First-principles data

(0001) LaF$_{3}$ surface, top La atom (originally bonded to 9 F) carrying 3 NMe2 (the surface has 3 F fewer), 1.33 nm² cell | r2SCAN+rVV10 (remark: a state may be metastable) | Bader net atomic charge (NAC) of La: 2.29 e | total net charge on the ligands (Bader): -2.00 e | Δz(La), outward positive: 0.36 Å | bond length from the La atom to its nearest bonded surface atom: 2.43 Å | CN of La to the surface (remaining bonds, excluding ligands): 6
indium aluminum arsenide In$_{3}$AlAs$_{4}$ (P$\bar{4}$3m), La-on-In substitution (La$_{In}$), an ordered alloy | r2SCAN+rVV10 | Bader charge of the La atom in charge state 0: 1.68 e
bare hexagonal La2O3(0001), top La atom (originally bonded to 6 O) carrying 3 acac (the surface has 3 H on its O atoms), 1.20 nm² cell | r2SCAN+rVV10 (remark: a state may be metastable; crowded by its periodic images) | Bader net atomic charge (NAC) of La: 2.14 e | total net charge on the ligands (Bader): -2.57 e | Δz(La), outward positive: 0.27 Å | bond length from the La atom to its nearest bonded surface atom: 2.28 Å | CN of La to the surface (remaining bonds, excluding ligands): 4